First-principles data

Compound  Space group  Case  Method  Remark  Result
Y3NiAl3Ge2 (10-10) surface  P-62m  slab thickness = 6.0 Å  HSE12s  -  density of electronic states g(E) within roughly 0.2 eV on either side of the Fermi level 0.306 states/eV per atom
Sc4Rh2CuZn  R-3m  -  HSE  doubtful: it includes the strain energy of another functional's geometry  heat of formation -0.76 eV atom⁻¹
Hg6SSe2Te3  P1  neutral V_Te center (site 1 of 3), 36-site supercell, all Δμ = 0 relative to the elemental phases  HSE  doubtful: it includes the strain energy of another functional's geometry  formation energy 1.46 eV
CaSc4Ni5 (101) surface  P4/mmm  slab thickness = 12.4 Å  BEEF-vdW  doubtful: it includes the strain energy of another functional's geometry  E_surf 1.65 J/m2
Ba3Nb2SnO9  P-3m1  -  SevenNet-0 (machine-learned potential)  -  V/N 14.6 Å³ per atom
beta-cristobalite SiO2  I-42d  -  RS-DDH  -  50th-percentile optical transition energy 18.43 eV
TiO  P-62m  Li_Ti center (3-fold site), 1-in-18 replacement  GFN1-xTB (tight binding)  -  density of electronic states g(E) within roughly 0.4 eV on either side of the Fermi level 1.048 states/eV per atom
CoPTe  Pca21  -  SevenNet-0 (machine-learned potential)  -  lowest ω_opt(Γ) (< 0 if imaginary) 84.53 cm^-1